ωB97M-V//ωB97X-D3(BJ) gives the gas-phase dissociation VEt3(OH)⁺ → VEt3⁺ (rearranged) + OH (remark: not checked against measurements) an energy of dissociation at 0 K of 3.71 eV.

PBEsol ΔSCF on r2SCAN+rVV10 geometries gives a surface Ru atom (bonded to 4 H and 9 Ru, and to Al of the adsorbate; 0.2 Å above the adsorbate-free surface's top heavy atom; one of 2 alike) beside intact adsorbed AlH3(NMe3) on H/Ru(0001) (1 ML, fcc hollow) (coverage = 0.99/nm2) (remark: its lab check passed, but had no case like this) a Ru 3d5/2 core-level binding energy (CLBE, Fermi-level reference, aligned to one measured peak) of 279.91 eV and a Ru 3d5/2 BE shift from the substrate signal of -0.08 eV.